DFT results

Compound	System	Functional	Remark	Free surface segregation energy E_seg (bulk Mo substitutional reference, as-cleaved solute site, exothermic negative) [eV]
Ru at a Σ = 5 (001) twist boundary in bcc Mo	areal solute density 1/0.99 nm⁻²	r²SCAN	not checked against measurements	-0.78